Sc2PbZrO6 [Pmn2_1], +3% [100] uniaxial strain | PBE (remark: doubtful) | electron band mass: 6.83 m_0
gamma-dimagnesium silicate | PBE+D3(BJ) | electron band mass: 0.37 m_0
GeSi3 [Pmm2], 2 GPa | GFN1-xTB (tight binding) (remark: doubtful: the gap is so narrow that the bands may be inverted) | electron band mass: 0.32 m_0
GeSiN2O [P2_1], -0.75% equibiaxial strain in (100) | PBE | electron band mass: 0.43 m_0
Bi2WO6 [Cmce] | rev-vdW-DF2 (remark: doubtful) | electron band mass: 0.34 m_0
gallium orthotantalate (GaTaO4) [Pmc2_1] | PBE | electron band mass: 0.78 m_0
HfGeZrTiO8 [I-4], +2.4% equibiaxial strain in (001) | PBEsol | electron band mass: 2.55 m_0
SrPbHfTiO6 [I-4], +2% biaxial strain in the (100) plane | PBE | electron band mass: 0.88 m_0
InGaN2 [Cm] | PBE | electron band mass: 0.05 m_0
Al3As2Sb [Cm] | PBE | electron band mass: 0.10 m_0
SnSi2O6 [C222], +1.5% biaxial strain in the (100) plane | PBE | electron band mass: 0.62 m_0
Cd7ZnSe8 [P3m1] | PBEsol | electron band mass: 0.06 m_0
Sn4S2SeTe, two-dimensional crystal | SCAN (remark: doubtful: it relaxed to a cell whose proportions differ from the given one's by over 8%) | electron band mass: 0.26 m_0
Hf3TiSe8, sheet, +1% uniaxial strain in its plane, at right angles to a shortest lattice vector, other dimensions held | PBE (remark: doubtful: the gap is so narrow that the bands may be inverted) | electron band mass: 0.45 m_0
Sc3InAl3N7 [I4mm], +6.75% shear strain between [110] and [001] | PBEsol (remark: doubtful: the gap is so narrow that the bands may be inverted) | electron band mass: 0.29 m_0
BiAs3Se3Te3, sheet | r2SCAN (remark: doubtful) | electron band mass: 0.13 m_0